Computed values

CdAs2 [P41212], (001) surface, 5.1 Å film; DFT-HSE06; calculated bandgap energy: 1.81 eV [measured: bulk CdAs2 (tetragonal, I4122): band gap = 1.0 eV]